DFT results

## InAl2Ga2N3As2 in Cm
vdW-DF results
DOS within ~0.2 eV of E_F: 0.042 states/eV per atom

## tetragonal PbVNO2 in P4/mmm, cell parameters taken from PbTaNO2
rSCAN results
DOS within ~0.2 eV of E_F: 0.289 states/eV per atom
largest on-site spin moment: 0.745 μB

## TiCo in Pm-3m, -2% biaxial strain in the (110) plane
PBEsol+SOC results
DOS within ~0.2 eV of E_F: 1.186 states/eV per atom
largest on-site spin moment: 0.609 μB
maximum on-site orbital magnetic moment (absolute value): 0.022 μB

## orthorhombic Ti3Ru2NiGa2Al in Amm2
BEEF-vdW results
DOS within ~0.2 eV of E_F: 0.723 states/eV per atom

## cubic BaSrNiSbO6 in F-43m
LDA results
DOS within ~0.2 eV of E_F: 0.235 states/eV per atom

## tetragonal CoPd3 in P4/nmm
PBEsol results
DOS within ~0.2 eV of E_F: 1.427 states/eV per atom
spin polarization around the Fermi energy: -28.32 %
G_VRH: 73.61 GPa
polycrystalline Young's modulus (Hill): 197.7 GPa
elastic modulus C11: 348.6 GPa
elastic modulus C12: 107.6 GPa

## tetragonal Co2RhAl in P4/mmm
PBEsol results
DOS within ~0.2 eV of E_F: 1.449 states/eV per atom
mean Fermi speed: 1.906 10⁵ m/s
spin polarization around the Fermi energy: -64.23 %
largest on-site spin moment: 1.631 μB

## hexagonal Ti3Pd3Si2Ge in P-6
MGGAC results
DOS within ~0.2 eV of E_F: 0.439 states/eV per atom

## monoclinic Zr2TiWN4 in C2/m
r²SCAN results
DOS within ~0.2 eV of E_F: 0.273 states/eV per atom

## trigonal ZrSeTe in P3m1
rev-vdW-DF2 results
DOS within ~0.2 eV of E_F: 0.258 states/eV per atom
mean Fermi speed: 3.814 10⁵ m/s
energy relative to the P1 phase: -6.13 meV/atom

## Ni3CuAl4 in Pmmm
AM05 results
DOS within ~0.2 eV of E_F: 0.334 states/eV per atom

## monoclinic MgGa in C2/m
LDA results
DOS within ~0.2 eV of E_F: 0.376 states/eV per atom
mean Fermi speed: 10.61 10⁵ m/s

## D022 TaPd3, uniaxial strain ∥ [100]: +2.4%
LDA results
DOS within ~0.2 eV of E_F: 0.378 states/eV per atom
mean Fermi speed: 5.111 10⁵ m/s

## cubic DyAuPd4 in F-43m
rev-vdW-DF2+U+SOC results
DOS within ~0.2 eV of E_F: 0.608 states/eV per atom
largest on-site spin moment: 4.886 μB
maximum on-site orbital magnetic moment (absolute value): 2.143 μB

## tetragonal In4BiS3 in I4/mmm, at 3 GPa
LDA results
DOS within ~0.2 eV of E_F: 0.359 states/eV per atom

## hcp copper in P63/mmc, +3% biaxial strain parallel to (0001)
r²SCAN results
DOS within ~0.2 eV of E_F: 0.306 states/eV per atom
mean Fermi speed: 10.09 10⁵ m/s
strain energy: 17.52 meV/atom
mean biaxial stress (tension positive): 7.598 GPa